Formula, System, Method, Remark, Relative stability of substitutional Zn (energy above the lowest-energy Zn state there) [eV], "Relative energy of the substitutional Zn–vacancy pair on Rh sites, referenced to the most stable Zn state there [eV]"
interfacial diffusion of Zn at the Rh(111)/α-Al₂O₃(0001) coincidence interface with Al termination, "3:1 heterointerface supercell, azimuthal angle 30°, misfit strain of -2.2% and -2.2% accommodated in Al₂O₃", RPBE, the same calculation in r2SCAN missed its lab check; an idealized interface; the cell's two interfaces act on each other across the thin layer, 0.00, 0.33